{"formula": "Ti4Al2CN", "sg": "P-31m", "case": "at 5 GPa", "xc": "PBEsol", "calculated band-gap energy [eV]": 0.00}
{"formula": "Cr-Pd-Pt-Ni compound CrPd2PtNi4", "sg": "P4/mmm", "xc": "LDA", "remark": "not the ground state", "volume per atom [A^3/atom]": 11.8}